First-principles data

Formula, System, Theory, Remark, Result
CH2CNH* → CH2CN* + H* on the Al-terminated NiAl(100) surface, -, RPBE//rev-vdW-DF2, -, "ETS − EIS, with the adsorbed reactant as initial state 1.40 eV; transition-state energy relative to the gas-phase reactant -1.19 eV"
the reaction AlH(Me-amd)* → AlH* + Me-amd* on Al/Cu-terminated θ-CuAl2(101), "Me-amd: N,N'-dimethylacetamidinate", r²SCAN+rVV10//rev-vdW-DF2, the same calculation in rev-vdW-DF2 missed its lab check, "ETS − EIS, with the adsorbed reactant as initial state 0.85 eV"
reaction Rh(acac)(cod)* → Rh(CH3C(O)CHC(CH2)O)(cod)* + H* on Rh(111) precovered with 23.5 B per nm², "1.57 nm² cell, acac: acetylacetonate, cod: 1,5-cyclooctadiene", rev-vdW-DF2, this method missed its lab check on clean surfaces' barriers; the surface itself rearranges; an adsorbed state may be short-lived; the layer has a lower arrangement that the search missed; the search may have missed a lower arrangement of the layer, "ETS − EIS, with the adsorbed reactant as initial state 1.19 eV"
breakdown of IrH(PF3)4* into IrH(PF3)3* and PF3* on an Ir(111) surface carrying a preadsorbed P layer of 5.0 atoms per nm², 1.61 nm² cell, r²SCAN+rVV10//rev-vdW-DF2, the same calculation in rev-vdW-DF2 missed its lab check on clean surfaces' barriers, "ETS − EIS, with the adsorbed reactant as initial state 0.81 eV; transition-state energy relative to the gas-phase reactant 0.03 eV"
NH3* dissociation into NH2* + H* on the Ru(10-15) surface at an acac coverage of 1.8 nm⁻², "1.69 nm² cell, acac: acetylacetonate", r²SCAN+rVV10//rev-vdW-DF2, the same calculation in rev-vdW-DF2 missed its lab check on clean surfaces' barriers, "ETS − EIS, with the adsorbed reactant as initial state 1.18 eV; reverse barrier referenced to the products adsorbed separately 1.61 eV"
*CH2C(C)NCCHN → *CHC(C)NCCHN + *H on the Co/Si-terminated CoSi2(110) facet, -, r²SCAN+rVV10//rev-vdW-DF2, the same calculation in rev-vdW-DF2 missed its lab check, "ETS − EIS, with the adsorbed reactant as initial state 0.62 eV"
bond scission of adsorbed MoO2I that gives MoOI* and O* on molybdenum (111), -, rev-vdW-DF2, this method missed its lab check; a pose with a barely broken bond is lower, "ETS − EIS, with the adsorbed reactant as initial state 0.66 eV"
reaction Ni(EtCp)2* → Ni(EtCp)* + (EtCp)* on Al-terminated Ni2Al3(10-11), -, r²SCAN+rVV10//rev-vdW-DF2, the same calculation in rev-vdW-DF2 missed its lab check; may include the slab's own magnetism; DFT didn't follow the whole path; the saddle is mainly another motion than the bond's breaking, "ETS − EIS, with the adsorbed reactant as initial state 0.73 eV; transition-state energy relative to the gas-phase reactant -1.06 eV"
dissociation of adsorbed Ni(PF3)2 into adsorbed Ni(PF3) and PF3 on Ni/Si-terminated NiSi(010) (lattice parameters b < a < c), -, optB88-vdW//rev-vdW-DF2, the same calculation in rev-vdW-DF2 missed its lab check, "ETS − EIS, with the adsorbed reactant as initial state 0.58 eV"
surface reaction Al(CH3)2Cl(ads) → Al(CH3)2(ads) + Cl(ads) on Al/Co-terminated CoAl(110) initially covered with PF3 at 3.3 per nm², 0.91 nm² cell, RPBE//rev-vdW-DF2, "an adsorbate has partly split; the saddle is mainly another motion than the bond's breaking; the reactant is unbound in this method, so this means little; the top lies below the separated reactants or products", "ETS − EIS, with the adsorbed reactant as initial state -0.06 eV"
the reaction Al(CH3CH(CH2)CH3)3* → Al(CH3CH(CH2)CH3)2* + CH3CH(CH2)CH3* on Al-terminated RuAl(100) precovered with 1.9 CH3CH(CH2)CH3 per nm², 1.61 nm² cell, RPBE//rev-vdW-DF2, "the reactant is unbound in this method, so this means little", "ETS − EIS, with the adsorbed reactant as initial state 0.60 eV"
"elementary step AlHCl* → AlH* + Cl* on the Al/Cu-terminated η2-CuAl(001) surface, with cell axes ordered b < c < a", -, rev-vdW-DF2, this method missed its lab check; the saddle has no imaginary mode on a rigid slab, "ETS − EIS, with the adsorbed reactant as initial state 0.29 eV"